| Crystal | Space group | System | lab value | Method | Remark | Result |
|---|---|---|---|---|---|---|
| tungsten disilicide (WSi$_{2}$) | P6/mmm | - | - | LAK | - | DOS within ~0.2 eV of E$_{F}$ 0.394 states/eV per atom |
| In$_{2}$NSb | P3m1 | - | - | SCAN | - | DOS within ~0.2 eV of E$_{F}$ 0.348 states/eV per atom |
| VMoS$_{2}$Se$_{2}$ | P3m1 | - | - | PBE+D3(BJ) | - | DOS within ~0.2 eV of E$_{F}$ 0.295 states/eV per atom; spin polarization near E$_{F}$ -36.98 %; max. atomic spin moment m$_{s}$ 0.729 Bohr magnetons |
| CoPd3Fe2 | Amm2 | - | - | RPBE | - | DOS within ~0.2 eV of E$_{F}$ 0.958 states/eV per atom; spin polarization near E$_{F}$ -72.11 %; max. atomic spin moment m$_{s}$ 2.863 Bohr magnetons |
| PbCNi$_{3}$ | Pm-3m | at the lattice parameters of MgCNi$_{3}$ | - | DFT (r2SCAN) | - | DOS within ~0.2 eV of E$_{F}$ 0.474 states/eV per atom; max. atomic spin moment m$_{s}$ 0.000 Bohr magnetons |
| Ti$_{2}$CN | P4/mmm | - | - | r2SCAN+SOC | - | DOS within ~0.2 eV of E$_{F}$ 0.309 states/eV per atom; mean Fermi speed 6.226 10⁵ m/s |
| BiP6 | C2/m | +1% uniaxial strain along [001] | - | DFT (PBEsol) | - | DOS within ~0.2 eV of E$_{F}$ 0.406 states/eV per atom; strain energy per atom 0.216 meV/atom; uniaxial normal stress (compression negative) 0.418 GPa |
| NbW2S5Se | - | sheet | - | DFT (PBEsol) | - | DOS within ~0.2 eV of E$_{F}$ 0.359 states/eV per atom |
| ReMoSSe$_{3}$ | P3m1 | external pressure of 2 GPa | - | SCAN | - | DOS within ~0.2 eV of E$_{F}$ 0.479 states/eV per atom |
| NiZrGe$_{2}$ | Pmn2$_{1}$ | +2% biaxial strain parallel to (010) | - | DFT (PBEsol) | - | DOS within ~0.2 eV of E$_{F}$ 0.412 states/eV per atom; strain energy per atom 7.891 meV/atom; mean biaxial stress (tension positive) 3.978 GPa |
| PtSnSe$_{4}$ | P-3m1 | uniaxial strain ∥ [11-20]: +1.5% | - | r2SCAN+rVV10 | - | DOS within ~0.2 eV of E$_{F}$ 0.127 states/eV per atom |
| CsCl-type FeRh | - | - | ordered moment 3.17 μB (CsCl type, for Fe, ferromagnetic state above 320 K, near-equiatomic) | SCAN | - | DOS within ~0.2 eV of E$_{F}$ 0.779 states/eV per atom; mean Fermi speed 3.260 10⁵ m/s; spin polarization near E$_{F}$ -80.91 %; max. atomic spin moment m$_{s}$ 3.377 Bohr magnetons |
| Nb$_{3}$Hf | P4/mmm | - | - | AM05 | - | DOS within ~0.2 eV of E$_{F}$ 1.483 states/eV per atom; mean Fermi speed 4.263 10⁵ m/s |
| SnPd$_{3}$ | P-6m2 | -1.2% biaxial strain parallel to (0001) | - | DFT-LDA | - | DOS within ~0.2 eV of E$_{F}$ 0.718 states/eV per atom; mean Fermi speed 3.841 10⁵ m/s; strain energy per atom 2.175 meV/atom; mean biaxial stress (tension positive) -1.751 GPa |
| In$_{3}$Mg | Pm-3m | - | - | SCAN | - | DOS within ~0.2 eV of E$_{F}$ 0.345 states/eV per atom; mean Fermi speed 13.55 10⁵ m/s |
| cobalt monosilicide (CoSi) | Pmmn | - | - | TPSS | - | DOS within ~0.2 eV of E$_{F}$ 0.536 states/eV per atom; mean Fermi speed 3.152 10⁵ m/s; spin polarization near E$_{F}$ 9.42 %; max. atomic spin moment m$_{s}$ 0.458 Bohr magnetons |
| niobium dioxide (NbO$_{2}$) | I4$_{1}$/amd | external pressure of 6 GPa | - | WC | - | DOS within ~0.2 eV of E$_{F}$ 0.235 states/eV per atom |
| vanadium mononitride (VN) | P6$_{3}$mc | - | - | DFT (r2SCAN) | - | DOS within ~0.2 eV of E$_{F}$ 0.471 states/eV per atom; mean Fermi speed 2.384 10⁵ m/s |
| silicon carbide (SiC) | P6$_{3}$/mmc | - | - | SCAN | - | DOS within ~0.2 eV of E$_{F}$ 0.077 states/eV per atom |
| Mn$_{3}$GeO$_{4}$ | Cm | uniaxial strain ∥ [010]: +1% | - | rev-vdW-DF2 | - | DOS within ~0.2 eV of E$_{F}$ 0.455 states/eV per atom; spin polarization near E$_{F}$ -0.75 %; max. atomic spin moment m$_{s}$ 4.199 Bohr magnetons; strain energy per atom 0.376 meV/atom; uniaxial normal stress (compression negative) 1.142 GPa |
| Al$_{2}$RhTi | I4/mmm | - | - | DFT-LDA | - | DOS within ~0.2 eV of E$_{F}$ 0.990 states/eV per atom; mean Fermi speed 2.038 10⁵ m/s; spin polarization near E$_{F}$ 69.83 %; max. atomic spin moment m$_{s}$ 0.954 Bohr magnetons |
| Zn$_{2}$Ge | Fd-3m | - | - | DFT-LDA | - | DOS within ~0.2 eV of E$_{F}$ 0.349 states/eV per atom |
| MoZrN$_{2}$ | P-6m2 | - | - | DFT (PBEsol) | - | DOS within ~0.2 eV of E$_{F}$ 0.528 states/eV per atom; mean Fermi speed 2.653 10⁵ m/s |
| Sn$_{2}$Cu$_{3}$Ni$_{3}$ | R3m | external pressure of 20 GPa | - | DFT (r2SCAN) | - | DOS within ~0.2 eV of E$_{F}$ 0.388 states/eV per atom |
| NaSb | P4/mmm | - | - | revPBE | doubtful | DOS within ~0.2 eV of E$_{F}$ 0.388 states/eV per atom |
| Pt$_{3}$Sc | Pm-3m | at the lattice parameters of GdPt$_{3}$ | - | DFT (PBEsol) | - | DOS within ~0.2 eV of E$_{F}$ 0.773 states/eV per atom; mean Fermi speed 3.616 10⁵ m/s; Voigt–Reuss–Hill shear modulus 72.15 GPa; Young's modulus (Voigt–Reuss–Hill average) 183.8 GPa; elastic stiffness c11 211.0 GPa; elastic stiffness c12 97.36 GPa |
| SnAgCu$_{2}$ | Fm-3m | at the lattice parameters of Cu$_{2}$NiSn | - | DFT (PBEsol) | - | DOS within ~0.2 eV of E$_{F}$ 0.194 states/eV per atom; mean Fermi speed 13.30 10⁵ m/s |
| TiTaCAl | R3m | - | - | DFT (PBE) | - | DOS within ~0.2 eV of E$_{F}$ 0.330 states/eV per atom; mean Fermi speed 3.615 10⁵ m/s |
| Cu$_{3}$Co$_{3}$Sb$_{2}$ | P-4m2 | - | - | DFT (PBE) | - | DOS within ~0.2 eV of E$_{F}$ 0.917 states/eV per atom; spin polarization near E$_{F}$ -44.88 %; max. atomic spin moment m$_{s}$ 1.076 Bohr magnetons |
| CdTm | Pm-3m | at the lattice parameters of TmZn | - | DFT (r2SCAN) | doubtful | DOS within ~0.2 eV of E$_{F}$ 3.643 states/eV per atom |
| ferrous iodide (FeI$_{2}$) | - | 2D form, ε$_{biax}$ = +0.5% in plane | - | DFT (PBEsol) | not the ground state | DOS within ~0.2 eV of E$_{F}$ 1.028 states/eV per atom; spin polarization near E$_{F}$ -98.75 %; max. atomic spin moment m$_{s}$ 3.281 Bohr magnetons; strain energy per atom 0.210 meV/atom; mean normal membrane stress (tension positive) 0.232 N/m |
| ReMoO6 | P4/mmm | - | - | DFT (PBE) | - | DOS within ~0.2 eV of E$_{F}$ 0.162 states/eV per atom |